single Al adatom on graphene under 3% of biaxial tension; transition-state theory on r2SCAN+rVV10 (remark: this method missed its lab check on barriers; only a scale, as the barrier is under 3 kT); rate per path of hopping in the easiest direction (250 °C) 2.1e+11 s⁻¹; rate per path of hopping in the easiest direction (400 °C) 3.6e+11 s⁻¹
shorted PbZr₀.₅Ti₀.₅O₃-based FeCAP (P4mm phase, (001) orientation) with Pt(001) electrodes, 16 cation planes thick, ending in (Zr,Ti)O2 below and PbO above, ordered alloy, fcc Pt strained to fit the film, abrupt single-domain model, at the bottom electrode; TASK on r2SCAN+rVV10 geometries (remark: the same calculation in r2SCAN+rVV10 missed its lab check; includes any change in the interface's bonding); change in the electron barrier on polarization switching (pointing away from the electrode minus toward it) 0.63 eV
H_i near Al₂O₃/In-terminated InAs(001), 1.0 Å into the InAs from interface 2, the lower cation-terminated (001) face of InAs against Al2O3, bonded to 1 O at charge +1, bonded to 1 In at charge -1, Fermi level at the VBM of InAs, against H2 molecules; HSE06 (remark: one site in one model; not converged with the cell's size; not checked against measurements); formation energy (charge +1) -1.39 eV
amorphous HfO₂ with an areal OH density of 6.7 groups/nm², reaction O-Hf(C5H5)(NMe2)2* + H2O → O-Hf(C5H5)(NMe2)(OH)* + HNMe2 (co-reactant's ligand exchange; following O-H* + HfCp(NMe2)3 → O-Hf(C5H5)(NMe2)2* + HNMe2; the grafted Hf is bonded to one O and one OH of the surface), periodic surface cell, 1.19 nm²; r2SCAN+rVV10 (remark: not checked against measurements; one patch of a glass that a learned potential made); adsorption energy before reaction (negative if bound) -0.89 eV; reaction energy (from the separated reactants to the separated products) -0.93 eV; reaction energy (from the separated reactants to the adsorbed products, before desorption) -1.67 eV; desorption energy of the gaseous product 0.73 eV
a shorted capacitor of polar (Pca21) HfO2 (001) between Mo(110) electrodes, 8 cation planes thick, bcc Mo strained to fit the film, abrupt single-domain model, polarization counted from cubic fluorite, with 1/2 O removed for each outermost cation at its top interface, polarized away from the top interface, planes counted from the interface that the polarization points away from; r2SCAN+rVV10 (remark: not checked against measurements); density of states at the Fermi level in cation plane 7 0.0079 per eV per cation; density of states at the Fermi level in cation plane 8 0.20 per eV per cation
wurtzite AlN (P63mc), B on Al's site next to interstitial N, charge +1, spin 1, about Cs symmetry, nucleus: N with 4 Al at 1.84 to 1.87 Å, 2.64 Å from the atom with the most spin; HSE06 (remark: the ground state is unsure); principal ¹⁴N hyperfine value (smallest in size) 1.84 MHz; principal ¹⁴N hyperfine value (middle in size) 2.11 MHz; principal ¹⁴N hyperfine value (largest in size) 5.45 MHz; core-polarization part of the isotropic ¹⁴N hyperfine coupling -1.11 MHz
Pd (Fm-3m), P in an interstitial position, P2 partial pressure of 1 bar, provided no compound precipitates; r2SCAN+rVV10 on rescaled r2SCAN geometries (remark: not checked against measurements; run without spin, though r2SCAN would give the crystal moments; beyond the dilute limit, so only a formal value); log10 of the solubility in P atoms per host atom (100 °C) 25.9; log10 of the solubility in P atoms per host atom (400 °C) 12.1; log10 of the solubility in P atoms per host atom (800 °C) 5.8
In₃AlAs₄ (P-43m), In-site Nb, alloy with an ordered atomic arrangement; DD-RSH-CAM; zero phonon line (electron capture at charge +1) 0.63 eV; relaxation energy (electron capture at charge +1) 0.12 eV; mean phonon energy (electron capture at charge +1) 27 meV; lower bound on the Huang Rhys factor (electron capture at charge +1) 4.6; classical barrier to nonradiative capture (electron capture at charge +1) 0.51 eV; emission peak if radiative (electron capture at charge +1) 0.50 eV
Ni₂Si (Pnma), vacancy-mediated Cu diffusion, at a Ni lattice site with a paired Ni vacancy, cell axes ordered b < a < c; RPBE on r2SCAN geometries (remark: not checked against measurements); solute-vacancy binding energy (positive if they attract) 0.08 eV
adsorbate-free Co (0001) facet, C atom (bonded to 2 H and 2 C; one of 2 alike) of intact adsorbed butanal, surface coverage 1.19 nm⁻²; RPBE ΔSCF on r2SCAN+rVV10 geometries (remark: its lab check passed, but had no case like this; the hole is probably overscreened in this small cell; a charge-transfer final state, so the main line may lie higher); core-level C 1s binding energy (from the Fermi level, calibrated to one measured line) 285.03 eV
amorphous phase of In-Ga-Zn-O with 2:1:1 cation stoichiometry, O atom (neighbours In at 2.08 Å (which has 4 O), In at 2.20 Å (5 O), In at 2.22 Å (5 O), In at 2.23 Å (5 O); 2.3 Å from the defect) at an O vacancy (charge 0; the missing O was bonded to 3 In; nearest metals In at 1.7 Å, In at 1.9 Å, In at 2.3 Å, In at 3.1 Å and Ga at 3.3 Å); r2SCAN with a full core hole (remark: such values missed their lab check; a learned potential made the glass); shift of the onset of the O K-edge absorption (relative to the same atom without the defect) -0.28 eV; shift of the centroid of the O K-edge absorption (relative to the same atom without the defect) -0.07 eV
intermediate in the gas-phase protonolysis reaction W(NH₂)₃Cl₂ + NH₃ → W(NH₂)₄Cl + HCl, doublet, whose only reacting bonds are the old H-N and the new W-N, off the path; ωB97X-D3(BJ); H-Cl distance (bond that the reaction forms) 2.04 Å; H-Cl Mayer bond order (bond that the reaction forms) 0.23
c-SrTiO₃:Hf (Pm-3m) with Hf_Ti on 12.5% of Ti sites, 2.1×10²¹ cm⁻³, neutral dopants on a regular lattice, r2SCAN cell of the dopant-free crystal, SOC off; TASK on r2SCAN geometries (remark: not checked against measurements; forms that distort the whole host were lower); shift on doping of the lowest level into which the conduction band edge splits 0.060 eV; spectral weight of the lowest level into which the conduction band edge splits 68 %; shift on doping of the second-lowest level into which the conduction band edge splits 0.457 eV; spectral weight of the second-lowest level into which the conduction band edge splits 28 %
HfZrO₄ (Pc), O-site C, at an O site coordinated by 2 Hf and 2 Zr (mean distance 2.19 Å), magnetic moment 0 μB in charge state +2 and 1 μB in charge state +1, metastable configuration in charge state +2; HSE06 (remark: one charge is never the lowest (negative U); such values missed their lab check); relaxation energy (charge +2, from the geometry of charge +1) 1.34 eV; Huang Rhys factor (charge +2, from the geometry of charge +1) 38; effective phonon energy (charge +2, along the +2/+1 configuration coordinate) 30 meV; relaxation energy (charge +1, from the geometry of charge +2) 1.38 eV; Huang Rhys factor (charge +1, from the geometry of charge +2) 38; effective phonon energy (charge +1, along the +2/+1 configuration coordinate) 32 meV
heterobilayer of SnSSe over SnS₂, stacked AbC CaB, with atomic planes S, Sn, Se from the bottom up in the upper layer, stacking order: bottom → top, anions: uppercase, in-plane lattices: strained to match; rev-vdW-DF2 (remark: not checked against measurements); electrostatic potential step (vacuum above minus below) 321.9 mV
GaN (hexagonal, P63mc) with 2.78% P occupancy on the N site (1.2×10²¹ cm⁻³), host at its undoped r2SCAN lattice constants, with an ordered array of neutral impurities; r2SCAN (remark: not checked against measurements); mean linear lattice strain if the cell were freed 0.581 %; lattice strain along c if the cell were freed 0.611 %; lattice strain perpendicular to c if the cell were freed 0.566 %; linear lattice strain per dopant density 4.76 Å³; calculated change in the band gap from the dopants' lattice strain alone -0.118 eV
cubic BN, N-site O complexed with B-site C, charge -1, spin 1/2, about Cs symmetry, nucleus: N with 3 B at 1.48 to 1.49 Å, 2.32 Å from the atom with the most spin; PBEsol on HSE06 geometries; isotropic ¹⁴N hyperfine coupling a 30.7 MHz; axial ¹⁴N hyperfine coupling b (A∥ = a + 2b) 4.69 MHz; quadrupole coupling eQVzz/h of ¹⁴N -2.16 MHz; net spin on the atom (in its Voronoi cell) 0.086 electrons
WOF₄* dissociation into WOF₃* and F* on the Si-terminated (112) surface of tetragonal WSi₂ with 6.4 preadsorbed Cl atoms per nm², cell cross-section 1.24 nm^2; r2SCAN+rVV10//rev-vdW-DF2 (remark: the same calculation in rev-vdW-DF2 missed its lab check on clean surfaces' barriers; the layer has a lower arrangement that the search missed; the surface itself rearranges; may include a further rebuilding of the surface); energy of the transition state relative to the gas-phase reactant 0.15 eV
amorphous GaZnO_x (Ga/Zn = 2/1), O atom (bonded to 2 Ga and 1 Zn; to 3 Ga without the defect; 3.63 Å from the defect) at interstitial H (charge -1; as a hydroxyl; nearest metals Ga at 2.4 Å, Zn at 2.5 Å, Ga at 2.7 Å, Zn at 2.8 Å and Ga at 2.9 Å); r2SCAN (remark: such values missed their lab check; a learned potential made the glass; metals trap two of the electrons; includes a lasting rearrangement of the glass); quadrupole coupling C_Q of ¹⁷O 3.33 MHz; field-gradient asymmetry η 0.33
amorphous InZnO_x (In/Zn = 5/1), In atom (bonded to 6 O; 2.60 Å from the defect) at interstitial H (charge -1; as a hydroxyl; nearest metals Zn at 2.6 Å, In at 2.6 Å, In at 2.7 Å, In at 2.8 Å and In at 2.8 Å); r2SCAN (remark: not checked against measurements; a learned potential made the glass; it may ionize in a larger cell; metals trap two of the electrons, and in HSE06 such forms are almost never as stable as charge +1; includes a lasting rearrangement of the glass; without the cell's charged background, about 0.2 eV higher per unit of positive charge; with the core hole its sign may differ); initial-state In 1s binding-energy shift (relative to its element's mean in the defect-free film) -0.11 eV; initial-state In 1s binding-energy shift (relative to the same atom without the defect) 0.26 eV
monoclinic Ga₂O₃, Ga-site Mo, charge 0, spin 3/2, on the Ga site with 6 O at a mean 2.00 Å, about Cs symmetry, nucleus: O with 2 Ga at 1.82 Å and 1 Mo at 2.06 Å, 2.06 Å from the atom with the most spin; HSE06; net p spin on the atom (in its PAW sphere) 0.027 electrons
bare hexagonal La2O3(0001), ordered monolayer of the amine C12H27N (R-NH2 → RNH2*, R = dodecyl), 4.99 molecules per nm², 2 per cell; BEEF-vdW on rev-vdW-DF2 geometries (remark: this kind of calculation missed its lab check; such changes were mostly too negative); change in work function on coating (the step in the vacuum level, with no band bending) -1.41 eV
dissociation of adsorbed Si₂H₆ into 2 SiH₃* on Si-terminated NbSi₂(10-12) precovered with 3.9 N(CH₃)₂ nm⁻², cell cross-section 1.53 nm^2; harmonic transition-state theory on r2SCAN+rVV10//rev-vdW-DF2 (remark: the same calculation in rev-vdW-DF2 missed its lab check on clean surfaces' barriers; the layer rearranges into a higher form than its reference, and a lower one may exist; an adsorbed state may be short-lived; an earlier saddle may be higher); log10 of the forward rate constant in s⁻¹ (200 °C) 12.0; log10 of the forward rate constant in s⁻¹ (300 °C) 12.0; log10 of the forward rate constant in s⁻¹ (400 °C) 11.9
CHCCHCCH adsorbed on Ir(100); RPBE//rev-vdW-DF2 (remark: the same calculation in rev-vdW-DF2 missed its lab check); formation energy (against CH4(g) and H2(g)) 5.93 eV